First-principles data

CrB-type NiB was studied in DFT-PBEsol, where its density of states within about 0.4 eV of the Fermi energy equals 0.311 states/eV per atom.
Within DFT-PBEsol, the neutral Ge_i defect in ordered Sn0.5Ge0.5 (No. 160) (32-atom cell) is found to have a density of states within about 0.4 eV of the Fermi energy of 0.190 states/eV per atom.